DFT results

With GGA-PBEsol, we obtain for ordered Ba0.5Sr0.5HfO3 (space group P4/mmm, no. 123) a ΔHf of -3.46 eV/atom.

Calculations on TaZrTi2Si4 (space group Pmmm) with GGA-PBEsol yield a density of electronic states g(E) within roughly 0.2 eV on either side of the Fermi level of 0.567 states/eV per atom.

With revTPSS, we obtain for NaCrO2 (sodium chromium oxide) (space group C2/m, no. 12) (at 4 GPa) a maximum local spin moment of 2.710 Bohr magnetons.

Calculations on ordered W0.5Mo0.5Te2 (space group P-3m1, no. 164) (-0.75% biaxial strain in the (0001) plane) with rev-vdW-DF2 yield an electron effective mass m* of 0.47 m_0.

Calculations on ordered W0.25Mo0.75SSe (space group Pm, no. 6) (+1% biaxial strain in the (001) plane) with GGA-PBE yield a reciprocal of the direction-averaged inverse hole effective mass of 0.823 m_0.

Calculations on intermetallic Ga3AgSn (space group R3m, no. 160) with GGA-PBEsol yield a theoretical density of 7.467 g/cm³, an avg. NN distance rNN of 2.734 angstrom, a cell parameter a of 3.331 angstrom, a unit-cell edge length c of 30.25 angstrom and a mean distance d_avg of the 12 nearest atoms from the Ga site of 3.033 angstrom.

Calculations on In2AlP3 (space group P3m1) (+2% biaxial strain in the (11-20) plane) with PET-OMat-S (machine-learned potential) yield an average volume per atom of 25.1 A^3/atom.

Calculations on Ga5BAsSb5 (space group Pmm2) with PET-OMat-S (machine-learned potential) yield a Debye temperature from elastic constants of 236.3 K.

Calculations on Ga2Al2GeO8 (space group C2/m) with GGA-PBE yield a reciprocal of the direction-averaged inverse hole effective mass of 3.391 m_0.

Calculations on SrCoOS (space group Pmmm) with GGA-PBE yield an average volume per atom of 18.4 A^3/atom.

With revPBE, we obtain for Sr3MgNb2O9 (space group P-3m1) an electron effective mass m* of 0.72 m_0.

Calculations on marcasite-type RuAs2 (space group Pnnm, no. 58) (+1% biaxial strain in the (001) plane) with GGA-PBE yield an electron effective mass m* of 0.77 m_0.